r²SCAN+rVV10 predicts that CsK2ZrCl8 (space group P2/m, #10) has a Cs 5p PDOS per atom integrated over occupied states of 6.0, an occupied Cs 5p band centre relative to the VBM of -6.79 eV, a K 3p PDOS per atom integrated over occupied states of 6.0, an occupied K 3p band centre relative to the VBM of -12.17 eV, a Zr 4d PDOS per atom integrated over occupied states of 2.4 and a Cl 3p PDOS per atom integrated over occupied states of 5.5. r²SCAN+U predicts that Ag2NiPdF6 (space group P-1, #2) has an Ag 4d PDOS per atom integrated over occupied states of 9.9, an occupied Ag 4d band centre relative to the VBM of -1.20 eV, a Ni 3d PDOS per atom integrated over occupied states of 8.1, an occupied Ni 3d band centre relative to the VBM of -3.02 eV, a Pd 4d PDOS per atom integrated over occupied states of 8.4 and an occupied Pd 4d band centre relative to the VBM of -1.93 eV. r2SCAN gives Sc2CrC3 (space group Pbam) a Sc 3d PDOS per atom integrated over occupied states of 1.8, a DOS-weighted average of E − EF over occupied Sc 3d states of -3.08 eV, a Cr 3d PDOS per atom integrated over occupied states of 5.0, a DOS-weighted average of E − EF over occupied Cr 3d states of -2.77 eV, a C 2p PDOS per atom integrated over occupied states of 3.3 and a DOS-weighted average of E − EF over occupied C 2p states of -4.03 eV. r²SCAN+rVV10 predicts that Nb3SeI4Br3 (space group P3m1) has a Nb 4d PDOS per atom integrated over occupied states of 4.1, an occupied Nb 4d band centre relative to the VBM of -2.27 eV, a Se 4p PDOS per atom integrated over occupied states of 4.2, an occupied Se 4p band centre relative to the VBM of -2.80 eV, an I 5p PDOS per atom integrated over occupied states of 5.2 and an occupied I 5p band centre relative to the VBM of -2.54 eV. r2SCAN predicts that YAgAu (space group Cmcm) has an Y 4d PDOS per atom integrated over occupied states of 2.3, a DOS-weighted average of E − EF over occupied Y 4d states of -2.64 eV, an Ag 4d PDOS per atom integrated over occupied states of 9.8, a DOS-weighted average of E − EF over occupied Ag 4d states of -5.16 eV, an Au 5d PDOS per atom integrated over occupied states of 9.6 and a DOS-weighted average of E − EF over occupied Au 5d states of -4.95 eV. r2SCAN gives Cs2MgZn3F12 (space group R-3m, #166) a Cs 5p PDOS per atom integrated over occupied states of 6.0, a DOS-weighted average of E − EF over occupied Cs 5p states of -4.99 eV, a Zn 3d PDOS per atom integrated over occupied states of 9.7, a DOS-weighted average of E − EF over occupied Zn 3d states of -4.22 eV, a F 2p PDOS per atom integrated over occupied states of 5.7 and a DOS-weighted average of E − EF over occupied F 2p states of -2.21 eV. r²SCAN+rVV10 gives Ni2PdTe3 (space group P2_1/m, #11) a Ni 3d PDOS per atom integrated over occupied states of 8.9, a DOS-weighted average of E − EF over occupied Ni 3d states of -2.08 eV, a Pd 4d PDOS per atom integrated over occupied states of 9.2, a DOS-weighted average of E − EF over occupied Pd 4d states of -3.40 eV, a Te 5s PDOS per atom integrated over occupied states of 1.9 and a DOS-weighted average of E − EF over occupied Te 5s states of -11.86 eV. r2SCAN gives Ba4O3F (space group Pm-3m) a Ba 5p PDOS per atom integrated over occupied states of 5.8, a DOS-weighted average of E − EF over occupied Ba 5p states of -14.26 eV, an O 2p PDOS per atom integrated over occupied states of 5.3, a DOS-weighted average of E − EF over occupied O 2p states of -3.86 eV, a F 2p PDOS per atom integrated over occupied states of 5.6 and a DOS-weighted average of E − EF over occupied F 2p states of -8.42 eV. r²SCAN+U gives Sr2CoReO6 (space group P2_1/c, #14) a Co 3d PDOS per atom integrated over occupied states of 7.2, an occupied Co 3d band centre relative to the VBM of -4.14 eV, a Re 5d PDOS per atom integrated over occupied states of 4.1, an occupied Re 5d band centre relative to the VBM of -6.46 eV, an O 2p PDOS per atom integrated over occupied states of 5.1 and an occupied O 2p band centre relative to the VBM of -4.73 eV. r2SCAN predicts that K4Na2TeO6 (space group P2_1/c, #14) has an O 2p PDOS per atom integrated over occupied states of 5.2 and an occupied O 2p band centre relative to the VBM of -1.41 eV. r2SCAN predicts that LaFe12B6 (space group R-3m, #166) has a La 5d PDOS per atom integrated over occupied states of 2.3, a DOS-weighted average of E − EF over occupied La 5d states of -2.95 eV, a La 4f PDOS per atom integrated over occupied states of 0.2, a DOS-weighted average of E − EF over occupied La 4f states of -2.29 eV, a Fe 3d PDOS per atom integrated over occupied states of 6.7 and a DOS-weighted average of E − EF over occupied Fe 3d states of -2.87 eV. r2SCAN gives CaMg3GeN4 (space group I4_1/a, #88) a Ge 4s PDOS per atom integrated over occupied states of 1.0, an occupied Ge 4s band centre relative to the VBM of -10.39 eV, a Ge 4p PDOS per atom integrated over occupied states of 1.2, an occupied Ge 4p band centre relative to the VBM of -3.51 eV, a N 2p PDOS per atom integrated over occupied states of 4.8 and an occupied N 2p band centre relative to the VBM of -1.74 eV. r2SCAN predicts that Co5Ge7 (space group I4mm, #107) has a Co 3d PDOS per atom integrated over occupied states of 8.0, a DOS-weighted average of E − EF over occupied Co 3d states of -1.88 eV, a Ge 4s PDOS per atom integrated over occupied states of 1.4, a DOS-weighted average of E − EF over occupied Ge 4s states of -8.97 eV, a Ge 4p PDOS per atom integrated over occupied states of 2.7 and a DOS-weighted average of E − EF over occupied Ge 4p states of -4.18 eV. r²SCAN+rVV10 predicts that C18H14N2 (space group P2_1, #4) has a C 2p PDOS per atom integrated over occupied states of 2.8, an occupied C 2p band centre relative to the VBM of -5.39 eV, a H 1s PDOS per atom integrated over occupied states of 0.7, an occupied H 1s band centre relative to the VBM of -6.47 eV, a N 2p PDOS per atom integrated over occupied states of 3.5 and an occupied N 2p band centre relative to the VBM of -5.15 eV. r²SCAN+U predicts that Pu2BrF4 (space group R-3m, #166) has a Pu 6d PDOS per atom integrated over occupied states of 0.9, a DOS-weighted average of E − EF over occupied Pu 6d states of -7.67 eV, a Pu 5f PDOS per atom integrated over occupied states of 5.6, a DOS-weighted average of E − EF over occupied Pu 5f states of -1.40 eV, a Br 4p PDOS per atom integrated over occupied states of 5.3 and a DOS-weighted average of E − EF over occupied Br 4p states of -5.32 eV. r2SCAN gives Hf2VZn (space group P4/mmm, #123) a Hf 5d PDOS per atom integrated over occupied states of 3.3, a DOS-weighted average of E − EF over occupied Hf 5d states of -1.92 eV, a V 3d PDOS per atom integrated over occupied states of 3.8, a DOS-weighted average of E − EF over occupied V 3d states of -1.84 eV, a Zn 3d PDOS per atom integrated over occupied states of 9.9 and a DOS-weighted average of E − EF over occupied Zn 3d states of -7.30 eV.